Calculated properties

According to r2SCAN+rVV10, BiMg₂Se₃F (space group P1, No. 1) has a mean atomic volume of 21.6 A^3/atom. At the r2SCAN meta-GGA level, Co₃Ni (space group I4/mmm, No. 139) shows a maximum on-site magnetic moment of 2.00 Bohr magnetons, a volume magnetization μ0M of 1.69 T, a Fermi-level spin polarization magnitude of 66 % and an energetic preference for ferromagnetism over the lowest-lying alternative ordering of 118 meV per magnetic atom. According to r2SCAN+rVV10, Ta(CN2)N (space group Pm) has a ρ of 6.20 g/cc, an E_hull (compound itself excluded from the hull) of 487 meV/atom and an E_coh of 6.31 eV/atom. At the HSE06 hybrid DFT level, BaBe2P2 (space group I4/mmm) shows a theoretical electronic band gap of 0.83 eV. At the r2SCAN+rVV10 level, Co₂GaTaS₆ (space group R3m, No. 160) shows a mean atomic volume of 16.8 A^3/atom. At the r2SCAN meta-GGA level, the (103) surface of α-MoSi2 (space group I4/mmm) shows a surface energy of 2.42 J m-2. At the r2SCAN meta-GGA level, CaTa₂Ni₄ (space group P4/mmm, No. 123) (remark: the magnetic order is undecided) shows a total magnetic moment per atom of 0.01 Bohr magnetons per atom. At the r2SCAN+rVV10 level, SrAg₃GaSe₄ (space group Pca2₁, No. 29) shows a theoretical electronic band gap of 1.39 eV. According to r2SCAN meta-GGA, Mo₆CrRe₂C₉ (space group P6̄2m, No. 189) has a total magnetic moment per atom of 0.00 Bohr magnetons per atom. According to HSE06 hybrid DFT, ZnWN₂ (space group R3m, No. 160) has an average linear thermal expansion coefficient at 300 K (HSE06, full QHA) of 5.0 ppm/°C and an absolute ratio of negative- to positive-Grüneisen mode contributions to thermal expansion at 300 K (HSE06) of 0.00 %. At the r2SCAN meta-GGA level, Ca3Ag4Si3 (space group Amm2) shows a ΔHf of -0.31 eV/atom. According to r2SCAN meta-GGA, Mo₄As₃ (001) (space group C2/m, No. 12) has a surface energy of 1.13 J m-2.